compound	symmetry	case	functional	remark	energy relative to the P1 ordering with 46% unlike pairs [meV/atom]
Ge1 N4 O1 Se1 Si3	P1, #1	P1-ordered, unlike-pair fraction 38%	RPBE	doubtful: it includes the strain energy of another functional's geometry	5.574